Relaxed structures from a DFT study of Al on Ga's site next to B on Ga's site in GaN (P63mc)

They can include metastable forms, forms that only their symmetry keeps from distorting, and reference structures, such as a clean host or a free molecule. Many lattices were held, and may come from another functional. Learned potentials proposed many of the starting structures, and made any amorphous part.

A supercell with the defect (1 Al, 1 B, 34 Ga and 36 N atoms, charge +1, net moment 1 μB), relaxed in r2SCAN:
72
Lattice="-7.9599 2.7574 5.1846 7.9599 -2.7574 5.1846 4.7759 8.2721 5.1846" pbc="T T T"
N -0.015 1.855 1.95
Ga -1.532 0.862 2.602
Ga 1.526 0.872 2.588
N 1.59 0.919 4.538
N -3.18 3.668 4.544
N -0.002 3.672 4.544
N 6.368 -1.851 4.551
N -1.598 0.867 4.558
N 4.779 0.914 4.552
N 3.197 3.681 4.557
Ga 4.783 4.623 5.146
Ga 4.777 -0.927 5.184
Ga -3.185 1.835 5.185
Ga -0.011 1.83 5.185
Ga 3.189 1.838 5.185
Ga 6.364 1.844 5.19
Ga -1.593 4.596 5.18
Ga 1.589 4.589 5.182
Ga 3.211 7.339 5.153
N 4.82 -0.964 7.145
N -3.247 1.827 7.143
N -0.014 1.836 7.143
N 3.212 1.883 7.144
N 6.343 1.9 7.144
N -4.818 4.546 7.14
N -1.6 4.592 7.138
N 1.596 4.591 7.134
N 7.967 4.592 7.131
N 4.781 4.906 7.172
N 3.459 7.198 7.174
N 6.099 7.202 7.173
N 0.074 7.341 7.151
B 4.782 6.438 7.294
Ga -1.619 0.919 7.772
Ga 1.602 0.948 7.78
Ga 4.791 0.911 7.776
Ga 7.944 0.946 7.775
Ga -3.197 3.669 7.781
Ga -0.003 3.68 7.779
Ga 9.558 3.676 7.777
Ga 3.214 3.75 7.773
Ga 6.35 3.76 7.775
Ga -4.784 6.405 7.779
Ga -1.555 6.428 7.78
Ga 1.688 6.407 7.783
Ga 7.879 6.412 7.771
Ga 0.024 9.185 7.787
N 1.587 0.914 9.742
N 0.005 3.691 9.735
N 3.195 3.675 9.723
N 6.372 3.688 9.726
N 9.566 3.68 9.741
N -1.587 6.445 9.741
N 7.949 6.435 9.721
N 1.642 6.459 9.737
N -3.183 9.193 9.666
N -0.011 9.195 9.746
N 4.737 6.457 10.001
Ga -1.616 10.1 10.333
Ga 3.185 1.828 10.366
Ga -0.005 1.85 10.366
Ga 1.603 4.604 10.371
Ga 4.779 4.563 10.384
Ga 7.97 4.598 10.376
Ga 0.017 7.348 10.362
Al 3.142 7.378 10.385
Ga 6.395 7.374 10.381
N 1.598 4.594 12.327
N 4.789 4.572 12.337
N 3.174 7.359 12.279
N 6.397 7.367 12.335
Ga 4.777 6.44 12.91

A supercell with the defect (1 Al, 1 B, 34 Ga and 36 N atoms, charge +1, net moment 1 μB), relaxed in HSE06:
72
Lattice="-7.9599 2.7574 5.1846 7.9599 -2.7574 5.1846 4.7759 8.2721 5.1846" pbc="T T T"
N -0.014 1.855 1.951
Ga -1.532 0.864 2.6
Ga 1.525 0.874 2.587
N 1.591 0.919 4.538
N -3.181 3.669 4.545
N -0.002 3.672 4.545
N 6.369 -1.85 4.551
N -1.598 0.871 4.557
N 4.779 0.914 4.553
N 3.196 3.681 4.558
Ga 4.782 4.624 5.139
Ga 3.211 7.339 5.146
Ga 4.778 -0.927 5.183
Ga -3.188 1.835 5.184
Ga -0.01 1.831 5.186
Ga 3.19 1.84 5.184
Ga 6.365 1.845 5.189
Ga -1.592 4.594 5.179
Ga 1.589 4.59 5.182
N 4.82 -0.963 7.145
N -3.247 1.828 7.143
N -0.013 1.837 7.143
N 3.211 1.883 7.144
N 6.344 1.899 7.145
N -4.818 4.546 7.141
N -1.6 4.592 7.138
N 1.595 4.592 7.136
N 7.967 4.592 7.131
N 4.781 4.907 7.168
N 3.46 7.198 7.17
N 6.099 7.202 7.17
N 0.073 7.342 7.151
B 4.782 6.437 7.275
Ga -1.619 0.92 7.772
Ga 1.602 0.948 7.781
Ga 4.79 0.913 7.776
Ga 7.945 0.946 7.775
Ga -3.198 3.669 7.78
Ga -0.004 3.679 7.779
Ga 9.557 3.675 7.777
Ga 3.211 3.751 7.772
Ga 6.352 3.76 7.774
Ga -4.785 6.405 7.78
Ga -1.556 6.427 7.78
Ga 1.687 6.406 7.781
Ga 7.88 6.41 7.771
Ga 0.026 9.185 7.787
N 1.586 0.915 9.743
N 0.005 3.69 9.736
N 3.195 3.675 9.723
N 6.371 3.688 9.726
N 9.565 3.68 9.741
N -1.587 6.444 9.742
N 7.949 6.435 9.721
N 1.64 6.458 9.736
N -3.183 9.193 9.664
N -0.01 9.194 9.746
N 4.74 6.456 10.026
Ga -1.617 10.099 10.325
Ga -0.005 1.85 10.366
Ga 3.184 1.827 10.365
Ga 1.603 4.603 10.371
Ga 4.779 4.551 10.391
Ga 7.97 4.598 10.376
Ga 0.015 7.349 10.362
Al 3.135 7.382 10.392
Ga 6.406 7.38 10.389
N 1.597 4.594 12.327
N 4.789 4.57 12.339
N 3.173 7.36 12.285
N 6.399 7.367 12.338
Ga 4.778 6.439 12.909

A supercell with the defect (1 Al, 1 B, 34 Ga and 36 N atoms, charge +1, net moment 1 μB), relaxed in PBEsol:
72
Lattice="-7.9599 2.7574 5.1846 7.9599 -2.7574 5.1846 4.7759 8.2721 5.1846" pbc="T T T"
N -0.014 1.853 1.947
Ga -1.547 0.857 2.606
Ga 1.537 0.868 2.596
N 6.369 -1.869 4.548
N 1.591 0.929 4.543
N -3.178 3.668 4.547
N -0.001 3.68 4.547
N -1.591 0.882 4.557
N 4.781 0.911 4.551
N 3.216 3.688 4.558
Ga 4.78 -0.933 5.186
Ga -3.184 1.825 5.187
Ga -0.007 1.839 5.191
Ga 3.191 1.843 5.188
Ga 6.365 1.857 5.188
Ga -1.592 4.609 5.189
Ga 1.604 4.598 5.179
Ga 4.787 4.655 5.236
Ga 3.241 7.326 5.237
N 4.809 -0.957 7.145
N -3.23 1.82 7.143
N -0.011 1.835 7.147
N 3.205 1.868 7.146
N 6.349 1.891 7.142
N -4.806 4.558 7.143
N -1.599 4.598 7.143
N 1.596 4.592 7.131
N 7.974 4.592 7.13
N 0.059 7.344 7.149
N 4.781 4.871 7.229
N 3.425 7.217 7.223
N 6.129 7.222 7.23
Ga -1.612 0.887 7.764
Ga 1.596 0.915 7.775
Ga 4.787 0.907 7.781
Ga 7.947 0.937 7.779
Ga -3.195 3.661 7.783
Ga -0.001 3.678 7.781
Ga 3.216 3.736 7.781
Ga 9.58 3.686 7.766
Ga 6.347 3.752 7.783
Ga -4.762 6.421 7.774
Ga -1.581 6.446 7.774
Ga 1.674 6.418 7.788
B 4.772 6.438 7.789
Ga 7.881 6.42 7.779
Ga -0.005 9.192 7.778
N 4.746 6.456 9.461
N 1.589 0.897 9.743
N 0.001 3.686 9.735
N 3.188 3.673 9.728
N 6.382 3.69 9.729
N 9.587 3.688 9.736
N 1.632 6.448 9.737
N 7.955 6.431 9.725
N -1.6 6.457 9.74
N -3.179 9.194 9.677
N -0.024 9.204 9.742
Ga 4.782 4.641 10.299
Al 3.218 7.338 10.287
Ga 6.336 7.34 10.297
Ga -0.003 1.841 10.364
Ga 3.185 1.832 10.371
Ga 1.602 4.604 10.376
Ga 7.986 4.597 10.377
Ga 0.022 7.355 10.363
Ga -1.636 10.086 10.423
N 3.205 7.34 12.214
N 1.599 4.594 12.33
N 4.787 4.601 12.269
N 6.371 7.351 12.267
Ga 4.777 6.435 12.928

A supercell with the defect (1 Al, 1 B, 34 Ga and 36 N atoms, charge +1, net moment 1 μB), relaxed in RPBE:
72
Lattice="-7.9599 2.7574 5.1846 7.9599 -2.7574 5.1846 4.7759 8.2721 5.1846" pbc="T T T"
N -0.016 1.854 1.947
Ga -1.547 0.852 2.607
Ga 1.535 0.867 2.595
N 6.368 -1.871 4.547
N 1.59 0.93 4.544
N -3.176 3.666 4.548
N -0.002 3.68 4.547
N -1.592 0.872 4.561
N 4.782 0.91 4.553
N 3.219 3.688 4.559
Ga 4.779 -0.934 5.186
Ga -3.183 1.822 5.187
Ga -0.009 1.837 5.191
Ga 3.191 1.842 5.189
Ga 6.365 1.858 5.188
Ga -1.593 4.61 5.189
Ga 1.604 4.598 5.177
Ga 4.788 4.656 5.239
Ga 3.241 7.326 5.24
N 4.81 -0.96 7.146
N -3.232 1.818 7.144
N -0.012 1.835 7.148
N 3.206 1.869 7.147
N 6.347 1.895 7.142
N -4.808 4.556 7.144
N -1.6 4.599 7.144
N 1.596 4.592 7.131
N 7.975 4.591 7.13
N 4.78 4.879 7.233
N 3.431 7.214 7.224
N 6.121 7.219 7.234
N 0.063 7.344 7.151
Ga -1.613 0.883 7.761
Ga 1.596 0.915 7.775
Ga 4.787 0.905 7.78
Ga 7.946 0.939 7.779
Ga -3.195 3.66 7.783
Ga -0.001 3.678 7.781
Ga 3.219 3.737 7.78
Ga 9.583 3.687 7.764
Ga 6.345 3.755 7.782
Ga -4.76 6.419 7.774
Ga -1.58 6.447 7.774
Ga 1.678 6.418 7.788
B 4.769 6.44 7.79
Ga 7.877 6.421 7.778
Ga -0.007 9.192 7.778
N 4.736 6.462 9.458
N 1.589 0.896 9.744
N 0.002 3.688 9.735
N 3.189 3.672 9.729
N 6.381 3.692 9.73
N 9.589 3.689 9.734
N 7.953 6.432 9.726
N -1.599 6.459 9.741
N 1.642 6.453 9.74
N -3.18 9.194 9.673
N -0.026 9.205 9.743
Ga 4.78 4.647 10.297
Al 3.219 7.337 10.285
Ga 6.33 7.34 10.295
Ga -0.004 1.842 10.362
Ga 3.186 1.831 10.371
Ga 1.605 4.606 10.377
Ga 7.987 4.597 10.377
Ga 0.025 7.354 10.362
Ga -1.637 10.086 10.427
N 3.207 7.339 12.199
N 1.6 4.593 12.331
N 4.787 4.6 12.267
N 6.371 7.352 12.265
Ga 4.776 6.435 12.925
